DFT results

- amorphous indium gallium oxide with an atomic In:Ga ratio of 2:1, In atom (bonded to 5 O; 3.48 Å from the defect) at interstitial H (charge -1; as H on metal; nearest metals Ga at 1.6 Å, In at 2.1 Å, Ga at 3.0 Å, Ga at 3.1 Å and Ga at 3.4 Å): r2SCAN (remark: not checked against measurements; a learned potential made the glass; usually not the lowest form at this charge; without the cell's charged background, about 0.2 eV higher per unit of positive charge; with the core hole its sign may differ) initial-state contribution to the In 1s binding energy shift from the average over In atoms in the defect-free film -0.07 eV, In 1s binding energy shift without final-state effects, relative to the same atom in the absence of the defect 0.01 eV